DFT results

- a-SiO2 with a surface OH coverage of 4.1 per nm², (cyclopentadienyl)indium adsorbed on a full inhibitor layer of (dimethylamino)trimethylsilane (bound by SiMe3(NMe2) + H* → SiC3H9* + C2H7N; 2.8 per nm²), less one molecule per cell,, slab cell with a surface area of 1.45 nm²: transition-state theory on HSE06-D3(BJ)//r2SCAN+rVV10 (remark: not checked against measurements; one patch of a glass that a learned potential made; the slab has a lower form; with estimated vibrations) Arrhenius activation energy Ea,des for desorption of the intact molecule, T = 250 °C 0.55 eV, common logarithm of k_des in s⁻¹ for the molecularly adsorbed species leaving intact at 150 °C 9.5, common logarithm of k_des in s⁻¹ for the molecularly adsorbed species leaving intact at 250 °C 10.8, common logarithm of k_des in s⁻¹ for the molecularly adsorbed species leaving intact at 350 °C 11.6